DFT-r2SCAN predicts that the 197Au Mössbauer spectrum of SrMgAuGa2 (Imm2) has a quadrupole splitting (QS) at the Au site of 1.91 mm/s, an electric field gradient Vzz at Au of 17.6 ×10²¹ V/m² and an asymmetry parameter of the electric field gradient at Au of 0.35. DFT-r2SCAN gives the 193Ir Mössbauer spectrum of Mg3Ir2Ga7 (C2/c) a quadrupole splitting (QS) at the Ir site of -0.78 mm/s, an electric field gradient Vzz at Ir of -4.75 ×10²¹ V/m² and an asymmetry parameter of the electric field gradient at Ir of 0.64. DFT-r2SCAN gives the 197Au Mössbauer spectrum of Au (R-3m) a quadrupole splitting (QS) at the Au site of 0.12 mm/s. DFT-r2SCAN gives the 197Au Mössbauer spectrum of Ra2Au (Pnnm) a quadrupole splitting (QS) at the Au site of -0.18 mm/s, an electric field gradient Vzz at Au of -1.70 ×10²¹ V/m² and an asymmetry parameter of the electric field gradient at Au of 0.26. r2SCAN+rVV10 predicts that the 197Au Mössbauer spectrum of AuPS2 (Cm) has a quadrupole splitting (QS) at the Au site of 3.41 mm/s, an electric field gradient Vzz at Au of 32.0 ×10²¹ V/m² and an asymmetry parameter of the electric field gradient at Au of 0.13. r2SCAN+rVV10 predicts that the 197Au Mössbauer spectrum of AuSe6Br2 (P-1) has a quadrupole splitting (QS) at the Au site of 1.82 mm/s, an electric field gradient Vzz at Au of 15.7 ×10²¹ V/m² and an asymmetry parameter of the electric field gradient at Au of 0.76. DFT-r2SCAN gives the 193Ir Mössbauer spectrum of Mo2Ir2PtB5 (Imm2) a quadrupole splitting (QS) at the Ir site of 2.19 mm/s, an electric field gradient Vzz at Ir of 12.9 ×10²¹ V/m² and an asymmetry parameter of the electric field gradient at Ir of 0.78. DFT-r2SCAN gives the 193Ir Mössbauer spectrum of CrRh4Ir (Cmmm) a quadrupole splitting (QS) at the Ir site of -0.99 mm/s, an electric field gradient Vzz at Ir of -6.31 ×10²¹ V/m² and an asymmetry parameter of the electric field gradient at Ir of 0.34. DFT-r2SCAN predicts that the 197Au Mössbauer spectrum of Pd4Au4In (I4/mmm) has a quadrupole splitting (QS) at the Au site of 0.63 mm/s, an electric field gradient Vzz at Au of 5.97 ×10²¹ V/m² and an asymmetry parameter of the electric field gradient at Au of 0.04. DFT-r2SCAN gives the 193Ir Mössbauer spectrum of Ba20Ru11IrO48 (Pm) a quadrupole splitting (QS) at the Ir site of 5.62 mm/s, an electric field gradient Vzz at Ir of 36.5 ×10²¹ V/m² and an asymmetry parameter of the electric field gradient at Ir of 0.00. r2SCAN+rVV10 gives the 197Au Mössbauer spectrum of BaAuP (Cmcm) a quadrupole splitting (QS) at the Au site of -6.17 mm/s, an electric field gradient Vzz at Au of -57.9 ×10²¹ V/m² and an asymmetry parameter of the electric field gradient at Au of 0.18. DFT-r2SCAN gives the 193Ir Mössbauer spectrum of La3Ir2Zn3 (Cmcm) a quadrupole splitting (QS) at the Ir site of -3.56 mm/s, an electric field gradient Vzz at Ir of -21.4 ×10²¹ V/m² and an asymmetry parameter of the electric field gradient at Ir of 0.71.